DFT results

HSE06 run on Ti2CoCuSn2 [P-4m2] finished: theoretical Eg (direct) = 0.42 eV